Calculated properties

[HSE06 + spin-orbit coupling] Cr1 Na2 O4 [Cmcm], conduction electrons: maximum power factor divided by relaxation time at room temperature = 13 ×10¹⁰ W/(m K² s), maximum power factor divided by relaxation time at 600 K = 21 ×10¹⁰ W/(m K² s), maximum power factor divided by relaxation time at 900 K = 21 ×10¹⁰ W/(m K² s)